DFT results

- IrPd2Sc3Sn3 in #189: r²SCAN quadrupole coupling size (Pd) 210 MHz, highest NQR line (Pd) 62.9 MHz, field gradient Vzz (Sn) 10.1 ×10²¹ V/m², field gradient's asymmetry (Sn) 0.43
- YNpO4(OH)2 in P-1: r²SCAN quadrupole coupling size (H) 0.279 MHz, highest NQR line (H) 0.213 MHz
- CsMnS3U in #63: r2SCAN+rVV10 quadrupole coupling size (Mn) 40.6 MHz, highest NQR line (Mn) 12.1 MHz
- BrClORu in #44: r2SCAN+rVV10 quadrupole coupling size (O) 1.85 MHz, highest NQR line (O) 0.555 MHz, field gradient Vzz (Br) -45.9 ×10²¹ V/m², field gradient's asymmetry (Br) 0.22, quadrupole coupling size (Br) 343 MHz, highest NQR line (Br) 173 MHz
- MgNi(OH)2Cl2 in P3m1: r2SCAN+U+rVV10 quadrupole coupling size (Ni) 0.546 MHz, highest NQR line (Ni) 0.273 MHz
- CaO6P2Rb2 in #166: r²SCAN quadrupole coupling size (Ca) 1.08 MHz, highest NQR line (Ca) 0.232 MHz, field gradient Vzz (P) -0.81 ×10²¹ V/m², field gradient's asymmetry (P) 0.00, field gradient Vzz (O) 7.61 ×10²¹ V/m², field gradient's asymmetry (O) 0.26
- Co6Nb2Ta5 in #166: r²SCAN quadrupole coupling size (Co) 14.1 MHz, highest NQR line (Co) 2.77 MHz
- Br6MnZr in #163: r2SCAN+U+rVV10 quadrupole coupling size (Zr) 0.804 MHz, highest NQR line (Zr) 0.241 MHz, field gradient Vzz (Br) -13.1 ×10²¹ V/m², field gradient's asymmetry (Br) 0.40, quadrupole coupling size (Br) 97.8 MHz, highest NQR line (Br) 50.2 MHz
- MgSO3 in P21/c: r²SCAN quadrupole coupling size (S) 36.5 MHz, highest NQR line (S) 18.3 MHz
- C6H6BrCuNO4 in P21/c: r2SCAN+rVV10 quadrupole coupling size (Cu) 78.7 MHz, highest NQR line (Cu) 39.6 MHz, field gradient Vzz (Br) 23.3 ×10²¹ V/m², field gradient's asymmetry (Br) 0.41, quadrupole coupling size (Br) 174 MHz, highest NQR line (Br) 89.2 MHz
- ordered Ta0.5Nb1.5S3 in #182: r²SCAN quadrupole coupling size (S) 3.38 MHz, highest NQR line (S) 1.69 MHz
- BiNiTi3 in #11: r²SCAN quadrupole coupling size (Bi) 169 MHz, highest NQR line (Bi) 27.7 MHz